the aqueous cleavage of the Zr-O bond of ZrF3-OZr(OH)3 (a cluster model of ZrO2) by HF with H3O⁺, 3 further explicit waters, etchant at 1 mol/L, its parts already together, a path on which the metal first binds the new group; ωB97M-V/C-PCM//B3LYP-D4 (remark: this method missed its lab check; includes the metal's uptake of water; the metal may hold too few waters; forms with a further bridge, which can be much lower, were left out); Gibbs free energy of the first transition state (Zr-F bond formation and H transfer) relative to the separated reactants at 25 °C: -147.0 kJ mol⁻¹; Gibbs free energy of the intermediate (bond intact, new non-water ligand on the metal) relative to the separated reactants at 25 °C: -212.2 kJ mol⁻¹; ΔG of TS2 vs. separated reactants (Zr–O cleavage, 25 °C): -179.2 kJ mol⁻¹
the aqueous cleavage of the Si-O bond of Si(OSiH3)(OH)2-OSiH3 (a cluster model of SiO2) by acid hydrolysis with H3O⁺, 1 further explicit water, etchant at 1 mol/L, associative path; DLPNO-CCSD(T)/CBS//B3LYP-D4 plus ωB97M-V/SMD solvation (remark: this method missed its lab check; in ωB97M-V/SMD it lies below a neighboring minimum, so is no barrier from that side; with so few waters the separated reactants lie too high, so the etchant seems too reactive); Gibbs free energy of the first transition state (Si-O bond formation and H transfer) relative to the separated reactants at 25 °C: 80.0 kJ mol⁻¹
aqueous H2O2/F⁻ oxidation of the edge SiHF-Si bond on an H-terminated Si10 cage representing Si(100), multi-step oxidation pathway, 3 extra explicit waters, 1 mol L⁻¹ pre-associated etchant; ωB97M-V/C-PCM//B3LYP-D4 (remark: this method missed its lab check; no saddle was found, so a constrained structure stands in for it); Gibbs free energy of the first transition state (Si-O bond formation) relative to the separated reactants at 25 °C: 34.7 kJ mol⁻¹
aqueous cleavage of the Si-Si bond of SiF2-Si on an edge of a ten-atom cage cut from silicon and capped with H, as on a (100) face (a cluster model of silicon) by acid hydrolysis with H3O⁺, 3 extra explicit H2O, [etchant] = 1 M, associative pathway; PBE0-D3(BJ)/SMD//B3LYP-D4 (remark: this method missed its lab check; no saddle was found, so a constrained structure stands in for it; probably too high, as the hydronium must stay beside the bond); Gibbs free energy of the first transition state (Si-O bond formation) relative to the separated reactants at 25 °C: 75.2 kJ mol⁻¹; ΔG(TS3) vs. separated reactants, Si–Si bond breaking, T = 25 °C: 136.7 kJ mol⁻¹
aqueous cleavage of the Si-O bond of SiF2-O in the ring SiF2O(SiH2O) (a cluster model of strained SiO2) by HF with H3O⁺, 3 extra explicit H2O, [preassociated etchant] = 1 M, associative mechanism; ωB97M-V/C-PCM//B3LYP-D4 (remark: this method missed its lab check; in ωB97M-V/SMD it lies below a neighboring minimum, so is no barrier from that side); Gibbs free energy of the first transition state (Si-F bond formation and H transfer) relative to the separated reactants at 25 °C: 38.8 kJ mol⁻¹; Gibbs free energy of TS2 (Si–O bond cleavage with H transfer) relative to the separated reactants at 25 °C: -30.0 kJ mol⁻¹
water attack facilitated by H3PO4(aq) on the SiN_x model cluster Si(NH2)F2-N(SiH3)2 with rupture of the Si–N bond, 3 extra explicit H2O, [etchant] = 1 M, associative pathway; LC-ωPBE-D3(BJ)/SMD//B3LYP-D4 (remark: this method missed its lab check); Gibbs free energy of the first transition state (Si-O bond formation) relative to the separated reactants at 25 °C: 32.6 kJ mol⁻¹
aqueous-phase scission of the zirconium–oxygen bond in Zr(OH)3-OZr(OH)3 (a molecular model for ZrO2) by H2SO4, 3 additional explicit water molecules, 1 M preassociated etchant, incoming ligand binds to the metal first; PBE0-D3(BJ)/SMD//B3LYP-D4 (remark: this method missed its lab check; includes the metal's uptake of water; the metal may hold too few waters; forms with a further bridge, which can be much lower, were left out); Gibbs free energy of the first transition state (Zr-O bond formation) relative to the separated reactants at 25 °C: -85.2 kJ mol⁻¹; relative Gibbs energy ΔG of INT2 (bond uncleaved, incoming non-water group bound to the metal, 25 °C, separated reactants as zero): -127.8 kJ mol⁻¹; free-energy change from the separated reactants to the third intermediate at 25 °C (scissile bond intact, incoming non-water group coordinated to the metal): -99.8 kJ mol⁻¹
the aqueous oxidation of the Si-Si bond of SiH2(OH)-SiH3 (a cluster model of silicon) by H2O2 with F⁻, 3 further explicit waters, etchant at 1 mol/L, its parts already together, multistep oxidation; LC-ωPBE-D3(BJ)/SMD//B3LYP-D4 (remark: this method missed its lab check; the vibrations don't confirm a saddle); Gibbs free energy of the first transition state (Si-O bond formation and H transfer) relative to the separated reactants at 25 °C: 52.7 kJ mol⁻¹